First-principles data

Within DFT-r2SCAN, the (100) face of Sn2TeO7 (C222_1, orthorhombic) is found to have a semilocal ionization energy of 10.36 eV and an electron affinity χ from a semilocal functional of 9.08 eV.